Calculated properties

With GGA-PBEsol, we obtain for a Sn_Ti center in TiSi2 (titanium disilicide) [Fddd] (a < b < c) (remark: not checked against measurements) a relative formation energy of Sn (most stable site = 0) under extreme Ti-rich conditions, at which a native defect forms at no energy cost of 4.21 eV, a relative formation energy of Sn (most stable site = 0) under extreme Si-rich conditions, at which a native defect forms at no energy cost of 0.00 eV and a defect formation energy relative to the lowest-energy Sn site, with chemical potentials halfway between their extremes of 1.56 eV. Calculations on Sn on Ni's site in NiSi [Pnma] with GGA-PBEsol (remark: not checked against measurements) yield a relative formation energy of Sn (most stable site = 0) under extreme Ni-rich conditions, at which a native defect forms at no energy cost of 4.37 eV, a relative formation energy of Sn (most stable site = 0) under extreme Si-rich conditions, at which a native defect forms at no energy cost of 0.24 eV and a defect formation energy relative to the lowest-energy Sn site, with chemical potentials halfway between their extremes of 2.31 eV. With RPBE, we obtain for a Sn_Al center in RuAl (ruthenium aluminide) [Pm-3m] (remark: not checked against measurements) a relative formation energy of Sn (most stable site = 0) under extreme Ru-rich conditions, at which a native defect forms at no energy cost of 0.00 eV, a relative formation energy of Sn (most stable site = 0) under extreme Al-rich conditions, at which a native defect forms at no energy cost of 0.22 eV and a defect formation energy relative to the lowest-energy Sn site, with chemical potentials halfway between their extremes of 0.00 eV.